Simulation summary

Al(110)/Li<sub>3</sub>Sb(110) interface by r²SCAN+rVV10 (remark: this method failed a lab check: work of separation) → interface separation energy 0.920 J m⁻²
LaZn<sub>5</sub>(0001)/InSb(111)A interface by r²SCAN+rVV10 (remark: this method failed a lab check: work of separation) → interface separation energy 1.62 J m⁻²
F-43m AlSb(110) on Fm-3m Mg2Ge(110) by r²SCAN+rVV10 with HSE06 band edges → VBO (AlSb relative to Mg<sub>2</sub>Ge) -0.469 eV, CBO (AlSb relative to Mg<sub>2</sub>Ge) 0.664 eV
Cd<sub>2</sub>In<sub>3</sub>Sn<sub>3</sub>O<sub>12</sub> in I2<sub>1</sub>3 by r²SCAN → shear modulus μ 56 GPa, E 151 GPa
KH(100)/AlInN<sub>2</sub>(010) [wurtzite (10-10)] heterojunction, coincidence cell 3 by r²SCAN+rVV10 with HSE06 band edges → VBO (KH relative to AlInN<sub>2</sub>) -0.819 eV, CBO (KH relative to AlInN<sub>2</sub>) 1.17 eV
TiSi<sub>2</sub>(010) (Cmcm)/zinc-blende BN(100) interface, coincidence cell 2 by r²SCAN+rVV10 → minimum interfacial distance 1.96 Å, interface dipole Δ -0.910 eV
B8 Hf5 Zn1 in P-6m2 by r²SCAN → mean atomic volume 11.3 Å^3/atom
HfN(100)/Xe(100) interface by r²SCAN+rVV10 (remark: this method failed a lab check: work of separation) → interface separation energy 0.237 J m⁻²
AlAs(110)/KDyS<sub>2</sub>(10-14) heterojunction by r²SCAN+rVV10 with HSE06 band edges (remark: 4f levels left out) → VBO (AlAs relative to KDyS<sub>2</sub>) 1.10 eV, CBO (AlAs relative to KDyS<sub>2</sub>) -0.0768 eV
Ag(100) on a ZnTe(100) substrate by r²SCAN+rVV10 with HSE06 band edges (remark: this method failed a lab check: a barrier's change between two metals on one substrate) → φ<sub>Bn</sub> 1.28 eV, φ<sub>Bp</sub> 0.755 eV
NaAlF<sub>4</sub>(010)/Y<sub>3</sub>TaO<sub>7</sub>(100) heterojunction by r²SCAN+rVV10 with HSE06 band edges → VBO (NaAlF<sub>4</sub> relative to Y<sub>3</sub>TaO<sub>7</sub>) -4.00 eV, CBO (NaAlF<sub>4</sub> relative to Y<sub>3</sub>TaO<sub>7</sub>) 0.226 eV
Fm-3m NaI(110) on P42/mnm TiO2(110), fit 2 by r²SCAN+rVV10 → interface separation energy 0.694 J m⁻², minimum interfacial distance 2.20 Å, interface dipole Δ -0.730 eV
SrS(100)/RbSmS<sub>2</sub>(0001) interface by r²SCAN+rVV10 → interface separation energy 0.166 J m⁻², minimum interfacial distance 3.47 Å, interface dipole Δ 0.163 eV
ZrSe2 on MoTe2 by r²SCAN+rVV10 → interlayer binding energy 15.9 meV Å⁻², interlayer spacing 3.61 Å, interface dipole Δ 0.202 eV
Co<sub>2</sub>Si(100) on a B(01-12) substrate by r²SCAN+rVV10 with HSE06 band edges (remark: this method failed a lab check: a barrier's change between two metals on one substrate) → φ<sub>Bn</sub> 1.41 eV, φ<sub>Bp</sub> 0.639 eV
Ca/SiGe(110) interface by r²SCAN with HSE06 band edges → φ<sub>Bn</sub> 0.618 eV, φ<sub>Bp</sub> 0.417 eV
MgO(100)/AgGaTe<sub>2</sub>(101) interface by r²SCAN+rVV10 → interface separation energy 0.286 J m⁻², minimum interfacial distance 2.46 Å, interface dipole Δ -0.484 eV
Pnma CaTiO3(010) on Cmcm Gd3NbO7(010) by r²SCAN+rVV10 → interface separation energy 1.58 J m⁻², minimum interfacial distance 1.79 Å, interface dipole Δ 0.199 eV
Sn(100)–ThO<sub>2</sub>(111) (fluorite structure) interface by r²SCAN+rVV10 → interfacial separation 2.62 Å
ZrSi<sub>2</sub>/Cd<sub>2</sub>SeTe(001) interface by r²SCAN → specific interface energy γ<sub>i</sub> -0.128 J m⁻²
Pb/Si(111) interface by r²SCAN → specific interface energy γ<sub>i</sub> 0.622 J m⁻²
junction between SrSnO<sub>3</sub> and PbTiO<sub>3</sub>, strained to GdScO<sub>3</sub> (001) by a dielectric-dependent hybrid + spin-orbit coupling (remark: this method failed a lab check: barrier for electrons) → CBO (PbTiO<sub>3</sub> relative to SrSnO<sub>3</sub>) -0.231 eV
ZnPS<sub>3</sub>/BiOI bilayer by r²SCAN+rVV10 with HSE06 band edges → CBO (ZnPS<sub>3</sub> relative to BiOI) 1.41 eV
Mo2C on ZnS(001) by r²SCAN with HSE06 band edges (remark: this method failed a lab check: a barrier's change between two contacts on one III–V crystal; this method failed a lab check: a barrier's change between two nitrides or other such compounds on Si or Ge) → φ<sub>Bn</sub> 1.14 eV, φ<sub>Bp</sub> 2.22 eV
amorphous Zr0.6Ca0.4O0.97N0.42 on 4H-SiC by r²SCAN (remark: a learned potential made the glass) → insulator mass density ρ 4.33 g/cm³, optical dielectric constant of the insulator 4.60
Pd<sub>3</sub>Sn(100)/SrHfO<sub>3</sub>(010) interface by r²SCAN+rVV10 (remark: this method failed a lab check: work of separation) → interface separation energy 1.75 J m⁻²
P4/mbm KAlF4(001) on R-3 BaSnF6(10-10) by r²SCAN+rVV10 with HSE06 band edges → VBO (KAlF<sub>4</sub> relative to BaSnF<sub>6</sub>) 2.73 eV, CBO (KAlF<sub>4</sub> relative to BaSnF<sub>6</sub>) 4.68 eV
Ni<sub>2</sub>Si(001) on a TeO<sub>2</sub>(100) substrate by r²SCAN+rVV10 with HSE06 band edges (remark: this method failed a lab check: a barrier's change between two metals on one substrate) → φ<sub>Bn</sub> 2.20 eV, φ<sub>Bp</sub> 1.92 eV
monolayer WSSe (Se side down) on Os(0001) by r²SCAN+rVV10 → unrelaxed work of adhesion 1.22 J m⁻², interfacial spacing 2.51 Å, work function Φ of the contact 5.36 eV, vacuum level change (sheet-covered minus bare surface) -0.533 eV
Fm-3m SrF2(110) on Pn-3m Cu2O(110) by r²SCAN+rVV10 with HSE06 band edges → VBO (SrF<sub>2</sub> relative to Cu<sub>2</sub>O) -5.17 eV, CBO (SrF<sub>2</sub> relative to Cu<sub>2</sub>O) 1.95 eV
CaTiO<sub>3</sub>(001)/RuSb<sub>2</sub>(110) interface by r²SCAN+rVV10 → interface separation energy 0.547 J m⁻², minimum interfacial distance 2.12 Å, interface dipole Δ -0.922 eV
LaRu<sub>2</sub>(100)/NaCl(100) interface by r²SCAN+rVV10 (remark: this method failed a lab check: work of separation) → interface separation energy 0.710 J m⁻²